## low-density amorphous InGaZnO4 (5.24 g/cm³), Zn atom (with a share of the trapped electrons; neighbours O at 1.89 and 1.95 Å; nearest metal Zn at 2.56 Å; 1.77 Å from the defect) at an O vacancy holding one H (charge -1; as H on metal; the missing O was bonded to 1 In and 2 Zn; nearest metals In at 1.7 Å, Zn at 1.8 Å, Zn at 1.9 Å, Zn at 2.5 Å and Zn at 3.2 Å)
LAK ΔSCF on r2SCAN geometries results
remark: not checked against measurements; a learned potential made the glass; metals trap two of the electrons, and in HSE06 such forms are almost never as stable as charge +1; without the cell's charged background, about 0.2 eV higher per unit of positive charge
Zn 2p XPS binding energy shift vs. the mean over Zn atoms in the defect-free film: 0.11 eV